Calculations on HfMoZr$_{2}$Se$_{8}$ (C2/m) with r2SCAN+rVV10 yield a mean Zr–neighbor distance (6 nearest neighbors) of 2.678 Å.

Calculations on ordered Zr$_{0.5}$Ti$_{0.5}$SnTe$_{4}$ (C2/m) with r2SCAN+D3(BJ) yield a mean Zr–neighbor distance (6 nearest neighbors) of 2.893 Å and a mean Sn–neighbor distance (6 nearest neighbors) of 2.967 Å.

With DFT (r2SCAN), we obtain for ZrTi2Ni4Si4 (Immm) a mean Zr–neighbor distance (6 nearest neighbors) of 2.715 Å.

Calculations on ordered Zr$_{0.5}$Ti$_{1.5}$WSi$_{2}$ (Amm2) with DFT (r2SCAN) yield a mean Zr–neighbor distance (6 nearest neighbors) of 2.692 Å.

With r2SCAN+D3(BJ), we obtain for ZrTiPt2Se6Te2 (Cm) a mean Zr–neighbor distance (6 nearest neighbors) of 2.693 Å and a mean Ti–neighbor distance (6 nearest neighbors) of 2.603 Å.

Calculations on Zr$_{2}$VTe$_{6}$ (C2/m) with rVV10 yield a mean Zr–neighbor distance (6 nearest neighbors) of 2.916 Å.

With r2SCAN+D3(BJ), we obtain for HfZrSn6S16 (Cm) a mean Zr–neighbor distance (6 nearest neighbors) of 2.563 Å and a mean Hf–neighbor distance (6 nearest neighbors) of 2.539 Å.

Calculations on HfZrNbVN$_{4}$ (P1) with DFT (r2SCAN) yield a mean Zr–neighbor distance (6 nearest neighbors) of 2.226 Å.